Compound & Symmetry & System & Theory & Remark & Quadrupole coupling eQVzz/h of ¹⁴N [MHz] & Net spin on the atom (in its Voronoi cell) [electrons] \\
\hline
β-silicon nitride & No. 176 & complex of a P-for-Si substitution and H in an interstitial position (P_{Si}–H_{i}), charge +1, spin 1/2, about C1 symmetry, nucleus: N with 1 P at 1.66 Å and 2 Si at 1.79 Å, 2.47 Å from the atom with the most spin & r2SCAN on HSE06 geometries & this charge is never the stable one & -3.14 & 0.034 \\
wurtzite aluminum nitride & - & Al self-interstitial (Al_{i}), charge +2, spin 1/2, about C3v symmetry, nucleus: N with 4 Al at 1.87 to 1.89 Å, 5.7 Å from the atom with the most spin, mean of 3 alike & PBEsol on HSE06 geometries & this charge is never the stable one & -0.15 & 0.008 \\
hexagonal gallium nitride & - & W in an interstitial position (W_{i}), charge +3, spin 1/2, about Cs symmetry, nucleus: N with 3 Ga at 1.96 to 1.98 Å and 1 W at 1.98 Å, 1.98 Å from the atom with the most spin, mean of 2 alike & r2SCAN on HSE06 geometries & - & 0.94 & 0.054 \\
Si2N2O & Cmc21 & vacancy of O next to a vacancy of Si, charge 0, spin 1, about C1 symmetry, nucleus: N with 2 Si at 1.65 to 1.66 Å, 3.04 Å from the atom with the most spin & r2SCAN on HSE06 geometries & the ground state is unsure & -1.89 & 0.241 \\
h-boron nitride & No. 194 & C-for-N substitution (C_{N}), at the measured lattice, charge 0, spin 1/2, about D3h symmetry, nucleus: N with 3 B at 1.44 to 1.45 Å, 4.35 Å from the atom with the most spin, mean of 3 alike & r2SCAN on HSE06 geometries & - & 0.06 & 0.009 \\